Simulation summary

crystal	symmetry	case	theory	remark	result
CdI2-type SnSe2	-	shear strain of +3.38% between the [11-20] and [0001] directions	HSE06+D3	-	average nearest-neighbour interatomic distance 2.693 Å; shortest Se–X distance (X in the first shell) 2.693 Å; longest Se–neighbour distance in the first coordination sphere 2.704 Å
monoclinic Sr2Ca2Cd2P2BiSb	#8	fixed Sr2Ca2Mg2P2BiSb cell	HSE06 hybrid DFT	-	average nearest-neighbour interatomic distance 2.833 Å; avg. NN distance at the Cd site (4 neighbors) 2.814 Å
Nb2GaC MAX phase	P63/mmc	+1.5% biaxial strain in the (0001) plane, other dimensions held	r2SCAN meta-GGA	-	average nearest-neighbour interatomic distance 2.363 Å; shortest C–X distance (X in the first shell) 2.201 Å; longest C–neighbour distance in the first coordination sphere 2.201 Å
tetragonal ZnCu2Pd2	#139	fixed Pd2Au2Zn cell	r2SCAN meta-GGA	-	average nearest-neighbour interatomic distance 2.720 Å; avg. NN distance at the Cu site (12 neighbors) 2.794 Å
orthorhombic SnCoFeMn	#47	fixed MnCoRuSn cell	GGA-PBEsol	-	average nearest-neighbour interatomic distance 2.612 Å; avg. NN distance at the Fe site (14 neighbors) 2.798 Å
hexagonal VRbI3	#194	fixed CsVI3 cell	HSE06 hybrid DFT	-	average nearest-neighbour interatomic distance 3.125 Å; avg. NN distance at the Rb site (12 neighbors) 4.223 Å
tetragonal Sb4AlP4As	#119	fixed In4AlP4As cell	r2SCAN meta-GGA	-	average nearest-neighbour interatomic distance 2.503 Å; avg. NN distance at the Sb site (4 neighbors) 2.605 Å
monoclinic Mn2CaSb2	#11	fixed CaMn2Bi2 cell	GGA-PBEsol	-	average nearest-neighbour interatomic distance 2.807 Å; mean radius of the first coordination shell around the antimony site 2.868 Å
rhombohedral Al2Ga3P2Sb3	#160	under biaxial strain of +1% in the (0001) plane, other dimensions fixed	HSE06 hybrid DFT	-	average nearest-neighbour interatomic distance 2.499 Å; shortest P–X distance (X in the first shell) 2.385 Å; longest P–neighbour distance in the first coordination sphere 2.509 Å
tetragonal Hf4CO3	#123	-	r2SCAN meta-GGA	-	average nearest-neighbour interatomic distance 2.257 Å; unit cell dimension a 3.233 Å; cell length c 9.117 Å; avg. NN distance at the O site (6 neighbors) 2.287 Å
L10 PtV	-	ε = +2% along [001], all other strain components zero	r2SCAN meta-GGA	-	average nearest-neighbour interatomic distance 2.684 Å; shortest Pt–X distance (X in the first shell) 2.684 Å; longest Pt–neighbour distance in the first coordination sphere 2.744 Å
orthorhombic Al2STe2	#44	-	r2SCAN meta-GGA	doubtful: two programs disagree under PBEsol	average nearest-neighbour interatomic distance 2.379 Å
PbSc2GeO6	R3	on the lattice of PbSc2SnO6	r2SCAN meta-GGA	-	average nearest-neighbour interatomic distance 2.028 Å; avg. NN distance at the Ge site (6 neighbors) 1.957 Å
trigonal PbCd2STe2	#156	fixed Cd2HgSTe2 cell	r2SCAN meta-GGA	-	average nearest-neighbour interatomic distance 2.689 Å; avg. NN distance at the Pb site (4 neighbors) 3.029 Å
CdGa4P4Se	R3m	on the lattice of CdGa4As4Se	r2SCAN meta-GGA	-	average nearest-neighbour interatomic distance 2.463 Å; avg. NN distance at the P site (4 neighbors) 2.463 Å
orthorhombic AlIn4P4Sb	#44	ε = +1.5% along [010], all other strain components zero	HSE06 hybrid DFT	-	average nearest-neighbour interatomic distance 2.553 Å; shortest P–X distance (X in the first shell) 2.436 Å; longest P–neighbour distance in the first coordination sphere 2.587 Å
RbCsIn2Se4	P-6m2	on the lattice of RbCsSc2Se4	r2SCAN meta-GGA	-	average nearest-neighbour interatomic distance 2.938 Å; avg. NN distance at the In site (6 neighbors) 2.771 Å
rhombohedral Mn5SSe3Te	#160	fixed Zn5SSe3Te cell	r2SCAN meta-GGA	-	average nearest-neighbour interatomic distance 2.441 Å; avg. NN distance at the Mn site (4 neighbors) 2.476 Å
cubic Al4ZnCa	#216	fixed CaMgAl4 cell	r2SCAN meta-GGA	-	average nearest-neighbour interatomic distance 2.922 Å; avg. NN distance at the Zn site (16 neighbors) 3.278 Å
monoclinic Sr2ZnAsBi	#11	fixed Sr2ZnPBi cell	r2SCAN meta-GGA	-	average nearest-neighbour interatomic distance 2.682 Å; mean radius of the first coordination shell around the arsenic site 2.332 Å
tetragonal Pt3Fe2	#139	fixed Fe2Ni3 cell	r2SCAN meta-GGA	-	average nearest-neighbour interatomic distance 2.454 Å; avg. NN distance at the Pt site (12 neighbors) 2.515 Å
rhombohedral Cu3Pt	#166	fixed PtNi3 cell	r2SCAN meta-GGA	-	average nearest-neighbour interatomic distance 2.502 Å; avg. NN distance at the Cu site (12 neighbors) 2.568 Å
Ga3Al2AsBi4	Imm2	on the lattice of Ga3Al2AsSb4	r2SCAN meta-GGA	-	average nearest-neighbour interatomic distance 2.605 Å; avg. NN distance at the Bi site (4 neighbors) 2.658 Å
Al4CO4	Cmc21	+2.25% uniaxial strain along [001], other dimensions held	HSE06 hybrid DFT	-	average nearest-neighbour interatomic distance 1.808 Å; shortest C–X distance (X in the first shell) 1.917 Å; longest C–neighbour distance in the first coordination sphere 1.971 Å